DFT results

Within r2SCAN, Ba2YO4 (I4/mmm) is found to have a V/N of 18.4 Å³ per atom.
RbCdAs (#129) was studied in r2SCAN (remark: without LO-TO splitting), where its highest phonon wavenumber at q = 0 (without LO–TO splitting) equals 170 cm^-1.
Within r2SCAN, CsRb2MgBr5 (#71) (+1.5% biaxial strain parallel to (100), zero out-of-plane strain) is found to have a frequency of the lowest Γ-point optical mode (negative values denote imaginary frequencies) of 35.93 cm^-1, an ε∞ (isotropic average) of 2.612 and a zero-frequency electronic refractive index (directional average) of 1.616.
RbTaOI3Br (P1) was studied in DD-RSH-CAM, where its computed bandgap energy equals 2.51 eV.
Within MACE-MPA-0 (machine-learned potential), SrNi2Si2 (#139) is found to have a Voigt–Reuss–Hill shear modulus of 46.58 GPa, a Young's modulus (Voigt–Reuss–Hill average) of 112.6 GPa, a single-crystal elastic constant C11 of 161.7 GPa, a single-crystal elastic constant C12 of 17.46 GPa, a single-crystal elastic constant C13 of 41.49 GPa and a single-crystal elastic constant C33 of 77.83 GPa.
Within HLE17, Sr4Mg2BiAsSb2 (#6) is found to have an effective mass of electrons of 0.39 m_0.
Within PBEsol, BaAg2S2 (I4/mmm) (remark: doubtful) is found to have an ε∞ (isotropic average) of 8.704 and a zero-frequency electronic refractive index (directional average) of 2.950.
LiNaAg2I4 (#121) was studied in PET-MAD-S 1.6 (machine-learned potential), where its heat of formation equals -0.97 eV atom⁻¹.
Within r2SCAN+D3(BJ), Ta2MoVS8 (Pmm2) is found to have a near-Fermi-level density of states (DOS, window half-width ≈ 0.4 eV) of 0.316 states/eV per atom, a spin polarization near the Fermi level of -9.79 % and a largest local magnetic moment (spin contribution) of 1.306 μ_B.
Within HSE06, AcRhH6 (#166) (-1% (0001) biaxial strain) is found to have a unit cell dimension a of 4.740 angstrom, a c lattice constant of 12.17 angstrom, a crystal density of 7.067 g/cm3, a nearest-neighbor distance averaged over all atoms of 1.762 angstrom, a shortest Rh–neighbor distance in the first coordination shell of 1.639 angstrom and a d_max from Rh to its first coordination shell of 1.639 angstrom.
Within HSE06, Ca3Al2As4 (#15) (+2.4% (010) biaxial strain) is found to have a unit cell dimension a of 13.32 angstrom, a length of lattice vector b of 10.02 angstrom, a c lattice constant of 6.796 angstrom, a crystal density of 3.474 g/cm3, a nearest-neighbor distance averaged over all atoms of 2.628 angstrom and a shortest Ca–neighbor distance in the first coordination shell of 2.911 angstrom. Measurements on unstrained Ca3Al2As4 (C2/c) find a density of 3.71 g/cm³ (X-ray density, X-ray diffraction).
Within HSE06, Rh2CdIn3 (#69) (remark: without LO-TO splitting) is found to have a highest phonon wavenumber at q = 0 (without LO–TO splitting) of 232 cm^-1.
La2InSn (#123) was studied in r2SCAN, where its frequency of the lowest Γ-point optical mode (negative values denote imaginary frequencies) equals 65.13 cm^-1.
CaMg2Zn3 (#123) was studied in optPBE-vdW, where its near-Fermi-level density of states (DOS, window half-width ≈ 0.2 eV) equals 0.392 states/eV per atom.
Within r2SCAN+D3(BJ), MoW2N3 (#8) is found to have a V/N of 10.1 Å³ per atom.
Within r2SCAN, In3GaS2Te4 (#1) is found to have a crystal density of 4.941 g/cm3, a nearest-neighbor distance averaged over all atoms of 2.495 angstrom, a unit cell dimension a of 7.299 angstrom, a length of lattice vector b of 7.328 angstrom, a c lattice constant of 8.255 angstrom and an average distance from In to the nearest atom of 2.420 angstrom.